Calculated properties

| crystal | symmetry | case | theory | remark | result |
|---|---|---|---|---|---|
| ZnInGaO<sub>4</sub> | R3m, no. 160 | S incorporated on the O sublattice (SO), ordered model, O site with 1 Ga and 3 Zn nearest neighbors, neutral defect density 1e20 cm⁻³ | HSE06 (partly with r2SCAN force constants) + T-matrix and Boltzmann transport | the same calculation in r2SCAN missed its lab check; the real, disordered material conducts heat much less well | mean phonon relaxation rate due to defect scattering at 0.5 THz 0.0048 ns⁻¹; mean phonon relaxation rate due to defect scattering at 1 THz 0.092 ns⁻¹; mean phonon relaxation rate due to defect scattering at 1.5 THz 0.74 ns⁻¹; mean phonon relaxation rate due to defect scattering at 2 THz 5.6 ns⁻¹; mean phonon relaxation rate due to defect scattering at 3 THz 50 ns⁻¹; mean phonon relaxation rate due to defect scattering at 4 THz 44 ns⁻¹ |
| transition state of the gas-phase reaction Ru(dmbd)(CO)2 + Si(NH2)4 → RuH(NHSi(NH2)3)(dmbd)(CO)2 | - | singlet path; second reactant: a molecular model of an amino group; surface modeled: silicon nitride; dmbd: 2,3-dimethylbutadiene | ωB97X-D3(BJ) | - | r(H–N) for the bond being broken 1.63 Å; Mayer bond order of the breaking H–N bond 0.21; Ru-H distance (forming bond) 1.59 Å; Mayer's bond order for the nascent ruthenium-hydrogen bond 0.63; Ru-N distance (forming bond) 2.15 Å; Mayer's bond order for the nascent ruthenium-nitrogen bond 0.56 |
| alpha-Al2O3 | R-3c | interstitial Co, net spin 2 μB at charge +3 and 3 μB at charge +2, in a metastable form at charge +3 | HISS | a lower electronic state was found; this method missed its lab check | E(2+/3+) - E<sub>VBM</sub> 1.38 eV; E<sub>CBM</sub> - E(2+/3+) 8.07 eV |
| shorted metal-ferroelectric-metal structure of Pca2_1 Hf<sub>0.5</sub>Zr<sub>0.5</sub>O<sub>2</sub>(111) with Ru(0001) as top and bottom electrodes | - | single-domain ordered-alloy slab with 6 cation planes, hexagonal close-packed ruthenium strained to match it, abrupt contacts, P = 0 for cubic fluorite, fluorine excess of 1/2 per outermost cation at the top contact, P directed away from it | RPBE on r2SCAN+rVV10 geometries | not checked against measurements | change in electron barrier height at the top interface relative to the stoichiometric interface -0.05 eV |
| gaseous Mo(NtBu)2Cl2 | - | name: bis(tert-butylimido)dichloromolybdenum | ωB97X-D3(BJ) | - | Hirshfeld charge on Mo 0.70 e; Hirshfeld charge on each tert-butylimido ligand -0.11 e; Hirshfeld atomic charge of each Cl -0.24 e |
| a-SiO<sub>2</sub> with a surface OH coverage of 4.1 per nm² | - | reaction [C2H3O2]* + Hf(MeCp)2Me(OMe) → Me* + [C2H3O2]Hf(MeCp)2(OMe) (Hf(MeCp)2Me(OMe) = methoxo(methyl)bis(methylcyclopentadienyl)hafnium) at a full inhibitor layer of acetic acid (bound by AcOH + OH* → C2H3O2* + H2O; 3.4 per nm²), less one molecule per cell,, supercell area 1.45 nm², p<sub>gas</sub> = 10 Pa | transition-state theory on optB88-vdW//r2SCAN+rVV10 | not checked against measurements; an unconfirmed saddle; one patch of a glass that a learned potential made; the separated products may be too high; the slab has a lower form; with estimated vibrations | log10 of the net turnover frequency in s⁻¹ at 150 °C, neglecting competing reactions -12.2; log10 of the net turnover frequency in s⁻¹ at 250 °C, neglecting competing reactions -10.1; log10 of the net turnover frequency in s⁻¹ at 350 °C, neglecting competing reactions -8.7 |
| Sn solute at the Σ19 (116)/[1-10] symmetrical tilt grain boundary of bcc Mo | - | 1 solute atom per 0.61 nm² | r²SCAN | only its sign was checked against measurements | change in ideal work of separation per segregant atom, Rice-Wang thermodynamic model, segregant at its most favourable site on either fracture surface (negative if embrittling) -1.71 eV; change in ideal work of separation per area, solute in its most stable free-surface site on either side -0.45 J m-2 |
| amorphous Al<sub>2</sub>O<sub>3</sub> on an amorphous In<sub>3</sub>GaZn<sub>2</sub>O<sub>8</sub> substrate | - | O vacancy with added 2 H (charge +4; 2.0 Å into the amorphous In3GaZn2O8 from the interface; nearest its centre are H at 1.1 Å, O at 1.1 Å and H at 1.3 Å) in a stack | PBEsol on HSE06 geometries | atoms' shifts narrowly missed their lab check; one small model of the interface; includes a wider rearrangement of the stack; the passivant doesn't stay bonded at the defect | initial-state In 3d binding energy shift due to the defect, for a single atom 2.9 Å from the defect centre 1.46 eV; initial-state O 1s binding energy shift due to the defect, for a single atom 3.1 Å from the defect centre 0.45 eV; initial-state In 3d binding energy shift due to the defect, for a single atom 3.2 Å from the defect centre 0.75 eV; initial-state In 3d binding energy shift due to the defect, for a single atom 3.3 Å from the defect centre 0.79 eV; initial-state contribution to the defect-induced O 1s binding-energy shift ΔE<sub>B</sub> of an individual atom 3.5 Å from the defect center (algebraically lower of 2 distinct shifts at that distance) 0.72 eV; initial-state O 1s BE shift due to the defect for the atom with the higher of 2 distinct values 3.5 Å from its center 1.27 eV |
| gaseous Y(tBu)Cl2 | - | name: (tert-butyl)dichloroyttrium | binary-encounter-Bethe (BEB) theory on Hartree-Fock orbitals with an ωB97M-V threshold | not checked against measurements; Hartree-Fock's electronic state may differ from DFT's | total electron-impact ionization cross section at 10 eV 0.426 Å²; total electron-impact ionization cross section at 12 eV 0.846 Å²; total electron-impact ionization cross section at 15 eV 3.19 Å²; total electron-impact ionization cross section at 20 eV 8.05 Å²; total electron-impact ionization cross section at 30 eV 14.6 Å²; total electron-impact ionization cross section at 50 eV 20.0 Å² |
| combined attack of HF(aq) and H<sub>3</sub>O⁺(aq) that cleaves the Si–N bond in silicon nitride modeled as the cluster Si(NH<sub>2</sub>)<sub>3</sub>-NHSi(NH<sub>2</sub>)<sub>3</sub> | - | 3 additional explicit water molecules, 1 M preassociated etchant, associative pathway | ωB97M-V/C-PCM//B3LYP-D4 | this method missed its lab check | ΔG of the reactant complex vs. separated reactants (25 °C) -88.4 kJ mol⁻¹; G<sub>rel</sub> of the 1st TS (forming Si–F bond, 25 °C, zero at separated reactants) -65.4 kJ mol⁻¹; Gibbs energy change from the separated reactants to the first intermediate (adduct) at 25 °C -128.8 kJ mol⁻¹; Gibbs energy ΔG of transition state 2 (transfer of hydrogen) relative to the infinitely separated reactants at 25 °C -102.8 kJ mol⁻¹; G(INT2, adduct) − G(separated reactants) at 25 °C -138.0 kJ mol⁻¹; G<sub>rel</sub> of the 3rd TS (Si-O bond-forming step, T = 25 °C, zero at separated reactants) -84.1 kJ mol⁻¹ |
| I transfer from adsorbed cyclo[C(CH<sub>3</sub>)(SiI<sub>3</sub>)CHCHCHCH] to the Si-terminated PtSi(011) surface (indexed with b < a < c) to form adsorbed cyclo[C(CH<sub>3</sub>)(SiI<sub>2</sub>)CHCHCHCH] | - | - | harmonic transition-state theory on RPBE//rev-vdW-DF2 | - | log10 of the forward rate constant in s⁻¹ at 200 °C 7.3; log10 of the forward rate constant in s⁻¹ at 300 °C 8.4; log10 of the forward rate constant in s⁻¹ at 400 °C 9.1; log10 of the reverse rate coefficient in s⁻¹ per surface site at 300 °C, for unit coverages of the reacting species -1.9; common logarithm of the reaction probability per molecule striking the surface from the gas at 300 °C -8.9 |
| TiN(001)/a-SiO<sub>2</sub>/TiN(001) stack with 1.7 extra O atoms per nm² | - | O atom (bonded to 2 Si at 1.71 Å and 1 Ti at 2.19 Å; 2.1 Å into the amorphous SiO2 from the electrode's outer plane) in a stack | r2SCAN ΔSCF | atoms' shifts narrowly missed their lab check; one small model of the interface; the shift's zero is unsure by a few tenths of an eV | O 1s binding energy shift relative to the average in amorphous SiO<sub>2</sub> at 3 to 5.5 Å from the metal -0.01 eV |